CoPt₂Al (R3m, rhombohedral) by PET-OMat-S (machine-learned potential) → V/N 14.2 Å³/atom
FeNiSb6 (C2/m) by DFT (PBE) → V/N 24.0 Å³/atom